Calculated properties

Crystal & System & Theory & Remark & Result \\
\hline
OH-terminated amorphous HfO2 (6.7 OH nm⁻²) & butylphosphonic acid adsorbed, 1.19 nm² cell, gas at 10 Pa & transition-state theory on HSE06-D3(BJ)//r²SCAN+rVV10 & not checked against measurements; one patch of a glass that a learned potential made & log10 of the equilibrium fractional coverage by the intact molecule at 250 °C, ignoring reactions 0.0 \\
clean (110) surface of tungsten & bis(diethylamino)silane adsorbed on a full inhibitor layer of aniline (bound by aniline → C6H6N* + ½ H2; 2.0 per nm²), less one molecule per cell,, 1.48 nm² cell, gas at 10 Pa & transition-state theory on r²SCAN+rVV10 & not checked against measurements; with estimated vibrations & log10 of the equilibrium fractional coverage by the intact molecule at 250 °C, ignoring reactions 0.0 \\
NH2/NH-terminated amorphous Si3N4 (4.3 NH2/nm², 4.3 NH/nm²) & RuO4 adsorbed on a full inhibitor layer of HCOOH (bound by HCOOH + NH2* → CHO2* + NH3; 4.3 per nm²), 1.16 nm² cell, gas at 10 Pa & transition-state theory on rev-vdW-DF2//r²SCAN+rVV10 & not checked against measurements; one patch of a glass that a learned potential made; the slab has a lower form; with estimated vibrations & log10 of the equilibrium fractional coverage by the intact molecule at 250 °C, ignoring reactions -8.0 \\
methylated a-SiO2 (SiOCH model) with 2.8 Si-CH3 and 1.4 OH per nm² & bis(cyclopentadienyl)cobalt adsorbed on a full inhibitor layer of bis(dimethylamino)dimethylsilane (bound by SiMe2(NMe2)2 + H* → SiC4H12N* + C2H7N; 0.7 per nm²), 1.45 nm² cell, gas at 10 Pa & transition-state theory on r²SCAN+rVV10 & not checked against measurements; one patch of a glass that a learned potential made; the slab may have a lower form; with estimated vibrations & log10 of the equilibrium fractional coverage by the intact molecule at 250 °C, ignoring reactions -7.2 \\
OH-terminated amorphous Al2O3 (7.2 OH nm⁻²) & (2,4-dimethylpentadienyl)(ethylcyclopentadienyl)ruthenium adsorbed, 1.11 nm² cell, gas at 10 Pa & transition-state theory on optB88-vdW//r²SCAN+rVV10 & not checked against measurements; one patch of a glass that a learned potential made; the slab has a lower form & log10 of the equilibrium fractional coverage by the intact molecule at 250 °C, ignoring reactions -1.5 \\
clean (110) surface of molybdenum & Mo(CO)6 adsorbed on a full inhibitor layer of bis(dimethylamino)dimethylsilane (bound by SiMe2(NMe2)2 → SiC6H17N2* + ½ H2; 2.0 per nm²), 1.54 nm² cell, gas at 10 Pa & transition-state theory on optB88-vdW//r²SCAN+rVV10 & not checked against measurements; with estimated vibrations & log10 of the equilibrium fractional coverage by the intact molecule at 250 °C, ignoring reactions -7.0 \\
clean (111) surface of copper & SiH4 adsorbed, 0.88 nm² cell, gas at 10 Pa & transition-state theory on r²SCAN+rVV10 & - & log10 of the equilibrium fractional coverage by the intact molecule at 250 °C, ignoring reactions -5.4 \\
clean (0001) surface of ruthenium & MoCl5 adsorbed on a full inhibitor layer of butanal (bound by butanal → C4H7O* + ½ H2; 3.8 per nm²), 1.57 nm² cell, gas at 10 Pa & transition-state theory on optB88-vdW//r²SCAN+rVV10 & not checked against measurements; it binds more strongly between the inhibitors; the adsorbed precursor is ionized, so this holds only at about one per cell; with estimated vibrations & log10 of the equilibrium fractional coverage by the intact molecule at 400 °C, ignoring reactions -3.6 \\